Calculated properties

Formula; Space group; Case; Functional; Theoretical band gap [eV]
AgRh₂Ru; P3m1; keeping the RuCo₂Ag lattice; TASK; 0.00